Computed values

## (100) ordered In₀.₈Ga₀.₂Bi surface (#119), 4.8 Å film
WC results
remark: doubtful: it includes the strain energy of another functional's geometry
surface energy per unit area: 0.31 J m-2

## ZnMg₂O₃ (#164)
r2SCAN meta-GGA results
lattice parameter a: 2.991 angstrom
length of lattice vector c: 7.306 angstrom

## antifluorite Na2S (Fm-3m), (110) surface, 13.9 Å film
HSE06@PBE results
electron affinity (EA): 2.16 eV

## ordered Al₀.₇₅In₀.₂₅ (#139)
r2SCAN meta-GGA results
volume per atom: 18.5 Å³ per atom

## (100) CoCuSr₄N₄ surface (#12), 12.4 Å film
DFT (PBE) results
IP: 1.32 eV

## Mo₂WS₂Se₄, 2D form
DFT (PBE) results
electron affinity (EA): 3.89 eV

## (0001) A-type Lu₂O₃ surface (#164), 11.4 Å film
r2SCAN meta-GGA results
remark: doubtful: it includes the strain energy of another functional's geometry
surface energy per unit area: 0.89 J m-2

## (100) WGeSi surface (#107), 6.5 Å film
DFT-LDA results
density of states N(E) averaged over approximately EF ± 0.2 eV: 0.737 states/eV per atom

## ordered InSe₀.₅S₀.₅ (#156)
HSE06@PBE results
computed direct band gap: 1.145 eV

## AlB2-type ScB₂
DFT (PBEsol) results
formation energy from the elements: -0.90 eV per atom
observed: formation enthalpy -63.3 kcal/mol (298 K)

## ordered Sn₀.₂₅Ge₀.₂₅Si₀.₅O₂ (#65), neutral O vacancy (VO) (next to 1 Ge and 2 Si), 24-atom cell
DFT (PBE) results
computed widest band gap in the vicinity of the Fermi level: 2.563 eV
computed occupied-unoccupied gap: 2.563 eV

## Si5GeN8 (Pm)
r2SCAN meta-GGA results
volume per atom: 10.7 Å³ per atom

## In₃ScO₆ (#146)
DFT (PBE) results
effective mass of electrons: 0.26 m_e

## (010) CdSb surface (#61), 8.4 Å film
DFT (PBE) results
surface energy per unit area: 0.29 J m-2

## CdZnTe2 (Cm), (010) surface, 11.1 Å film
HSE06@PBE results
electron affinity (EA): 3.50 eV

## ordered Mg₀.₈Zn₀.₂O (#12)
rigid-ion Morse (force field) results
VRH shear modulus G: 103.0 GPa
Young's modulus (Voigt–Reuss–Hill average): 257.8 GPa
Poisson's ratio (Voigt–Reuss–Hill average): 0.251
polycrystalline P-wave velocity: 8.515 km s⁻¹
isotropic aggregate VS: 4.912 km s⁻¹
θD from the mean sound velocity: 768.5 K

## CoSb₃ (#204), neutral Co antisite on the Sb site (CoSb), 32-atom cell
r2SCAN meta-GGA results
cell spin magnetic moment: 2 μ_B
largest single-site spin moment (m_max): 2.043 μ_B

## (100) SiC surface (#51), 6.0 Å film
MACE-MPA-0 (machine-learned potential) results
surface energy per unit area: 1.58 J m-2
observed: SiC (phase not stated): mean surface energy 2.8 J/m² (ceramic)

## ordered In₀.₇₅Ga₀.₂₅Te₀.₂₅Se₀.₇₅ (#156), neutral Ga antisite on the Te site (GaTe), 32-atom cell, from the pure elements
PBE+D3(BJ) results
remark: doubtful
defect formation enthalpy ΔHf: 1.78 eV

## Sr₃SeTe₂ (#187), neutral Sr vacancy (VSr) (next to 6 Te), 24-atom cell
DFT (PBEsol) results
remark: doubtful: the moment doesn't fit the electron count, so bands are partly filled on this k-mesh
cell spin magnetic moment: 0.555 μ_B
largest single-site spin moment (m_max): 0.041 μ_B

## (0001) Ni₂Fe₃ surface (#166), 8.1 Å film
WC results
electron work function: 3.41 eV

## VWS₄ (#38), neutral vanadium antisite on the W site, under -3% of biaxial strain in the (10-10) plane, 24-atom cell
PBE+D3(BJ) results
mean outward NN displacement Δr around the defect: -0.054 angstrom
maximum host-atom displacement Δr_max: 0.054 angstrom

## (112̄0) Cd₃SSeTe surface (#156), 6.5 Å film
DFT (PBEsol) results
mean distance to the closest neighbouring atom: 2.563 angstrom
geometric slab thickness excluding atomic radii: 5.071 angstrom
shortest interatomic distance d_min: 2.454 angstrom

## Sn2GeTe3Se3, sheet
r2SCAN meta-GGA results
remark: doubtful
electron work function: 5.28 eV